When Ca3Au4Zn2In2 (space group P-3m1) is calculated with r²SCAN, the wavelength of the dip in reflectivity is 480 nm and the minimum reflectance of the dip is 54 %.
When ZrCu4Zn5 (space group P4/mmm) is calculated with r²SCAN, the wavelength of the dip in reflectivity is 430 nm and the minimum reflectance of the dip is 43 %.
When Y6PdTe5 (space group C2/m) is calculated with r2SCAN+rVV10, the wavelength of the dip in reflectivity is 520 nm and the minimum reflectance of the dip is 22 %.
When Y2FeNiC (space group P4/mmm) is calculated with r²SCAN, the wavelength of the dip in reflectivity is 410 nm and the minimum reflectance of the dip is 40 %.
We ran r²SCAN on Fe3Rh (space group P4/mmm) and found that its wavelength of the dip in reflectivity is 660 nm and its minimum reflectance of the dip is 54 %.
We ran r²SCAN on WPd2Au (space group P4/mmm) and found that its wavelength of the dip in reflectivity is 520 nm and its minimum reflectance of the dip is 51 %.
When SrScRuO6 (space group P312) is calculated with r²SCAN, the wavelength of the dip in reflectivity is 500 nm and the minimum reflectance of the dip is 30 %.
We ran r²SCAN on MgTiAg2 (space group Fm-3m) and found that its wavelength of the dip in reflectivity is 430 nm and its minimum reflectance of the dip is 42 %.
When hexagonal ε-niobium mononitride is calculated with r²SCAN, the wavelength of the dip in reflectivity is 440 nm and the minimum reflectance of the dip is 42 %.
When ZrCr2Al4 (space group I4/mmm) is calculated with r²SCAN, the wavelength of the dip in reflectivity is 520 nm and the minimum reflectance of the dip is 43 %.
When BaIn6Bi2 (space group P4/mmm) is calculated with r2SCAN+rVV10, the wavelength of the dip in reflectivity is 420 nm and the minimum reflectance of the dip is 71 %.
When Ta6PdAu (space group Pm-3) is calculated with r²SCAN, the wavelength of the dip in reflectivity is 410 nm and the minimum reflectance of the dip is 59 %.